First-principles data

Within r2SCAN, Li4 Na1 Pa3 Se8 (R3̄m) is found to have a states at Fermi level with spin-orbit coupling of 0.50 per eV per atom.

Within r2SCAN, Ir1 Pt1 Sn2 (Pmma) is found to have a states at Fermi level with spin-orbit coupling of 0.39 per eV per atom.

AcPt3Zn2 (P6/mmm) was studied in r2SCAN, where its states at Fermi level with spin-orbit coupling equals 0.33 per eV per atom.

Pt5 Ta1 (Cmmm) was studied in r2SCAN, where its states at Fermi level with spin-orbit coupling equals 0.68 per eV per atom and its cohesive energy with spin-orbit coupling equals 6.09 eV/atom.

Fe1 Ir8 (I4/mmm) was studied in r2SCAN, where its states at Fermi level with spin-orbit coupling equals 0.89 per eV per atom and its cohesive energy with spin-orbit coupling equals 6.22 eV/atom.

Au1 Ge1 Te2 (Pmm2) was studied in r2SCAN+rVV10, where its states at Fermi level with spin-orbit coupling equals 0.32 per eV per atom.

Al2 Au1 Y1 (Cmcm) was studied in r2SCAN, where its states at Fermi level with spin-orbit coupling equals 0.26 per eV per atom.

Ag3 Br2 Cl6 Te1 (C2/m) was studied in r2SCAN+rVV10, where its states at Fermi level with spin-orbit coupling equals 0.56 per eV per atom.

Mg5Au6Zn (Immm) was studied in r2SCAN, where its states at Fermi level with spin-orbit coupling equals 0.25 per eV per atom.

Hf2MoPd (Fm-3m) was studied in r2SCAN, where its states at Fermi level with spin-orbit coupling equals 0.39 per eV per atom.

Within r2SCAN, Nb5 Ta2 (C2/m) is found to have a states at Fermi level with spin-orbit coupling of 1.33 per eV per atom and a cohesive energy with spin-orbit coupling of 6.69 eV/atom.

Within r2SCAN, Al2 Ir1 Mg1 (Cmcm) is found to have a states at Fermi level with spin-orbit coupling of 0.36 per eV per atom and a cohesive energy with spin-orbit coupling of 4.44 eV/atom.

Pd14CuAu (Amm2) was studied in r2SCAN, where its states at Fermi level with spin-orbit coupling equals 1.19 per eV per atom.

Ca1 In6 Sn5 (Immm) was studied in r2SCAN, where its states at Fermi level with spin-orbit coupling equals 0.46 per eV per atom.

Within r2SCAN, Ge2 Pt3 Sr1 (P6₃/mmc) is found to have a states at Fermi level with spin-orbit coupling of 0.40 per eV per atom.

Cu1 Hf1 Mg1 Zr1 (P4mm) was studied in r2SCAN, where its states at Fermi level with spin-orbit coupling equals 0.37 per eV per atom and its cohesive energy with spin-orbit coupling equals 4.40 eV/atom.